[r2SCAN+SOC] BaRhIrSn₂ [I4̄m2, No. 119], (100) face, 6.7 Å thick film: surface energy per unit area = 1.07 J/m2
[HSE12] Y2CN2O2 [P-3m1], (11-20) surface, 7.4 Å film: E_vac − E_VBM = 5.62 eV
[HSE06] Nb₆Co₂BiSb [Pm, No. 6]: V/N = 17.9 Å³/atom
[MS-B86bl] Au₂SnSb [R3m, No. 160], (112̄0) face, 10.3 Å thick film: E_vac − E_F = 4.28 eV